Calculated properties

We ran OFR2 on Sc2Cu6Ge (C2/m) (remark: doubtful: it includes the strain energy of another functional's geometry) and found that its E_f is -0.24 eV per atom.